Sc₇Cu₂Te₂ (Imm2) by r²SCAN -> plasma frequency 2.19 eV, rms Fermi velocity 2.33 ×10⁵ m/s, resistivity times mean free path 25.9 ×10⁻¹⁶ Ω m², lowest plasma frequency 1.07 eV, highest plasma frequency 3.46 eV, resistivity times mean free path along best axis 11.3 ×10⁻¹⁶ Ω m²
Zr₉Al₄O₃ (P6₃/mmc) by r²SCAN -> plasma frequency 1.76 eV, rms Fermi velocity 1.66 ×10⁵ m/s, resistivity times mean free path 29.9 ×10⁻¹⁶ Ω m², lowest plasma frequency 1.59 eV, highest plasma frequency 1.84 eV, resistivity times mean free path along best axis 27.2 ×10⁻¹⁶ Ω m²
La2MgNi4Sb3 (P-4m2) by r²SCAN -> plasma frequency 3.49 eV, rms Fermi velocity 4.12 ×10⁵ m/s, resistivity times mean free path 17.8 ×10⁻¹⁶ Ω m², lowest plasma frequency 2.75 eV, highest plasma frequency 3.81 eV, resistivity times mean free path along best axis 14.7 ×10⁻¹⁶ Ω m²
Mg₈Ag (I4/mmm) by r²SCAN -> plasma frequency 7.22 eV, rms Fermi velocity 10.8 ×10⁵ m/s, resistivity times mean free path 10.7 ×10⁻¹⁶ Ω m², lowest plasma frequency 6.96 eV, highest plasma frequency 7.72 eV, resistivity times mean free path along best axis 9.52 ×10⁻¹⁶ Ω m²
Y4GaPTe2 (P2/m) by r2SCAN+rVV10 -> plasma frequency 2.16 eV, rms Fermi velocity 4.58 ×10⁵ m/s, resistivity times mean free path 50.7 ×10⁻¹⁶ Ω m², lowest plasma frequency 1.89 eV, highest plasma frequency 2.35 eV, resistivity times mean free path along best axis 41.9 ×10⁻¹⁶ Ω m²
Ni₂Ga (P-3m1) by r²SCAN -> plasma frequency 4.67 eV, rms Fermi velocity 4.70 ×10⁵ m/s, resistivity times mean free path 11.0 ×10⁻¹⁶ Ω m², lowest plasma frequency 3.48 eV, highest plasma frequency 5.16 eV, resistivity times mean free path along best axis 9.11 ×10⁻¹⁶ Ω m²
Ta2Ni9Ir (P-1) by r²SCAN -> plasma frequency 2.75 eV, rms Fermi velocity 2.08 ×10⁵ m/s, resistivity times mean free path 14.6 ×10⁻¹⁶ Ω m², lowest plasma frequency 2.57 eV, highest plasma frequency 2.89 eV, resistivity times mean free path along best axis 13.3 ×10⁻¹⁶ Ω m²
Ti₃GaN (Pm-3m) by r²SCAN -> plasma frequency 1.91 eV, rms Fermi velocity 1.59 ×10⁵ m/s, resistivity times mean free path 22.5 ×10⁻¹⁶ Ω m²
Zr₆PtSn₂ (P-62m) by r²SCAN -> plasma frequency 3.64 eV, rms Fermi velocity 3.83 ×10⁵ m/s, resistivity times mean free path 14.5 ×10⁻¹⁶ Ω m², lowest plasma frequency 2.18 eV, highest plasma frequency 5.50 eV, resistivity times mean free path along best axis 6.53 ×10⁻¹⁶ Ω m²
Ca₂Cu₄Ga₅ (Immm) by r²SCAN -> plasma frequency 4.32 eV, rms Fermi velocity 6.26 ×10⁵ m/s, resistivity times mean free path 18.6 ×10⁻¹⁶ Ω m², lowest plasma frequency 3.20 eV, highest plasma frequency 5.14 eV, resistivity times mean free path along best axis 13.4 ×10⁻¹⁶ Ω m²
LaScNi2Si2 (P-3m1) by r²SCAN -> plasma frequency 3.87 eV, rms Fermi velocity 4.98 ×10⁵ m/s, resistivity times mean free path 16.9 ×10⁻¹⁶ Ω m², lowest plasma frequency 3.41 eV, highest plasma frequency 4.07 eV, resistivity times mean free path along best axis 16.1 ×10⁻¹⁶ Ω m²
MnCr2SbO8 (Cmmm) by r2SCAN+U -> plasma frequency 1.05 eV, rms Fermi velocity 1.69 ×10⁵ m/s, resistivity times mean free path 82.0 ×10⁻¹⁶ Ω m², lowest plasma frequency 0.64 eV, highest plasma frequency 1.34 eV, resistivity times mean free path along best axis 51.1 ×10⁻¹⁶ Ω m²
Cu₂Au₄AlSn (R-3m) by r²SCAN -> plasma frequency 7.47 eV, rms Fermi velocity 11.9 ×10⁵ m/s, resistivity times mean free path 10.8 ×10⁻¹⁶ Ω m², lowest plasma frequency 7.44 eV, highest plasma frequency 7.52 eV, resistivity times mean free path along best axis 10.7 ×10⁻¹⁶ Ω m²
Ca₂Pd₃Sn₅ (Cmc2₁) by r²SCAN -> plasma frequency 3.47 eV, rms Fermi velocity 5.88 ×10⁵ m/s, resistivity times mean free path 25.1 ×10⁻¹⁶ Ω m², lowest plasma frequency 2.15 eV, highest plasma frequency 4.60 eV, resistivity times mean free path along best axis 14.8 ×10⁻¹⁶ Ω m²
NbSeS (P-6m2) by r2SCAN+rVV10 -> plasma frequency 1.78 eV, rms Fermi velocity 2.16 ×10⁵ m/s, resistivity times mean free path 42.4 ×10⁻¹⁶ Ω m², lowest plasma frequency 1.48 eV, highest plasma frequency 1.91 eV, resistivity times mean free path along best axis 35.9 ×10⁻¹⁶ Ω m²
SrPdAu (C2/m) by r²SCAN -> plasma frequency 4.25 eV, rms Fermi velocity 6.95 ×10⁵ m/s, resistivity times mean free path 19.3 ×10⁻¹⁶ Ω m², lowest plasma frequency 2.99 eV, highest plasma frequency 4.82 eV, resistivity times mean free path along best axis 15.0 ×10⁻¹⁶ Ω m²
Ti₂Cu₄Zn (Immm) by r²SCAN -> plasma frequency 4.48 eV, rms Fermi velocity 4.25 ×10⁵ m/s, resistivity times mean free path 11.1 ×10⁻¹⁶ Ω m², lowest plasma frequency 2.54 eV, highest plasma frequency 6.50 eV, resistivity times mean free path along best axis 5.56 ×10⁻¹⁶ Ω m²
Ni5B2P (I4/mcm) by r²SCAN -> plasma frequency 4.10 eV, rms Fermi velocity 3.76 ×10⁵ m/s, resistivity times mean free path 11.5 ×10⁻¹⁶ Ω m², lowest plasma frequency 3.50 eV, highest plasma frequency 4.37 eV, resistivity times mean free path along best axis 10.3 ×10⁻¹⁶ Ω m²
Ti₄ZnAlN₂ (P-6m2) by r²SCAN -> plasma frequency 2.40 eV, rms Fermi velocity 2.84 ×10⁵ m/s, resistivity times mean free path 25.8 ×10⁻¹⁶ Ω m², lowest plasma frequency 1.73 eV, highest plasma frequency 2.68 eV, resistivity times mean free path along best axis 22.5 ×10⁻¹⁶ Ω m²
BaRuAs (P4/nmm) by r2SCAN+rVV10 -> plasma frequency 2.32 eV, rms Fermi velocity 3.03 ×10⁵ m/s, resistivity times mean free path 30.0 ×10⁻¹⁶ Ω m², lowest plasma frequency 1.86 eV, highest plasma frequency 2.51 eV, resistivity times mean free path along best axis 26.1 ×10⁻¹⁶ Ω m²
Ca₃Ni₂P₃ (Cmcm) by r²SCAN -> plasma frequency 3.57 eV, rms Fermi velocity 4.43 ×10⁵ m/s, resistivity times mean free path 17.8 ×10⁻¹⁶ Ω m², lowest plasma frequency 2.19 eV, highest plasma frequency 4.92 eV, resistivity times mean free path along best axis 9.76 ×10⁻¹⁶ Ω m²
La2Pd4AuZn3 (P-4m2) by r²SCAN -> plasma frequency 4.19 eV, rms Fermi velocity 5.39 ×10⁵ m/s, resistivity times mean free path 16.3 ×10⁻¹⁶ Ω m², lowest plasma frequency 4.16 eV, highest plasma frequency 4.20 eV, resistivity times mean free path along best axis 16.1 ×10⁻¹⁶ Ω m²
Pd2CuBi (P4/mmm) by r²SCAN -> plasma frequency 5.21 eV, rms Fermi velocity 7.49 ×10⁵ m/s, resistivity times mean free path 14.2 ×10⁻¹⁶ Ω m², lowest plasma frequency 4.76 eV, highest plasma frequency 6.01 eV, resistivity times mean free path along best axis 10.9 ×10⁻¹⁶ Ω m²
CaV4O8 (C2/m) by r2SCAN+U -> plasma frequency 1.13 eV, rms Fermi velocity 1.63 ×10⁵ m/s, resistivity times mean free path 65.1 ×10⁻¹⁶ Ω m², lowest plasma frequency 0.20 eV, highest plasma frequency 1.75 eV, resistivity times mean free path along best axis 27.3 ×10⁻¹⁶ Ω m²